Q: What does HSE06+D3(BJ) give for a freestanding sheet of Co1 Nb1 Te2 in P3m1, #156 (2L) (remark: doubtful)?
A: The E_vac − E_VBM is 5.24 eV.

Q: What does hybrid DFT (HSE06) give for a freestanding sheet of Br6 Ge2 Pb1 in C2/m, #12 (2L)?
A: The E_vac − E_VBM is 7.12 eV.

Task: estimate the hybrid DFT (HSE06) result for the (101) surface of Ba4AsP in P4/mmm (8.8 Å film).
Answer: E_vac − E_VBM 1.81 eV

Task: estimate the DFT (PBEsol) result for the (1 0 0) facet of B2 Mg1 S4 in I4/m, #87 (13.5 Å thick layer).
Answer: E_vac − E_VBM 6.11 eV

Task: estimate the mBEEF result for the (0 0 1) facet of Ag1 Sc1 Te2 in P-421m, #113 (4.6 Å thick layer).
Answer: E_vac − E_VBM 6.01 eV

Task: estimate the r2SCAN+D4 result for the (10-10) facet of corundum-type In2S3 (7.6 Å thick layer).
Answer: E_vac − E_VBM 6.63 eV

Q: What does optB88-vdW give for the (001) surface of PdBiTe in P213 (6.6 Å film)?
A: The E_vac − E_VBM is 4.71 eV.

Task: estimate the WC result for the (0 0 1) facet of Ba2 Si1 in Pnma, #62 (19.9 Å thick layer).
Answer: E_vac − E_VBM 2.01 eV

Q: What does HISS give for the (0 1 0) facet of Ba1 Cr1 Cu1 Te3 in P21/m, #11 (6.3 Å thick layer) (remark: doubtful: the k-points may have missed a band edge, or a crossing of bands)?
A: The E_vac − E_VBM is 4.27 eV.

Q: What does rMS-RPBEl give for the (0 0 1) facet of Ca2 Mg1 O3 in Immm, #71 (19.5 Å thick layer)?
A: The E_vac − E_VBM is 3.11 eV.

Q: What does rVV10 give for a freestanding sheet of Pt1 S3 Se1 Sn1 in Cm, #8 (3L) (remark: doubtful)?
A: The E_vac − E_VBM is 6.31 eV.

Q: What does DFT (LDA) give for the (1 0 0) facet of Ag1 As1 O4 Zn1 in I-4, #82 (5.0 Å thick layer)?
A: The E_vac − E_VBM is 6.84 eV.